- glycine silver nitrate (P2₁/c, No. 14): r2SCAN+rVV10 energy spacing of the two uppermost valence bands 0.00 eV
- CsCl-type rhodium aluminide: DFT (r2SCAN) 4d-projected electron count per Rh site in the occupied bands 8.5, barycentre of the filled part of the Rh 4d band referenced to the Fermi energy -3.64 eV, 3p-projected electron count per Al site in the occupied bands 2.0, barycentre of the filled part of the Al 3p band referenced to the Fermi energy -4.92 eV